First-principles data

| Formula | Symmetry | Method | Lowest optical phonon at the zone centre (negative if imaginary) [cm⁻¹] |
|---|---|---|---|
| NbW4 | I4/m | HISS | 153.8 |
| barium palladium selenide (BaPdSe3) | P6_3/mmc | GGA-PBEsol | -47.95 |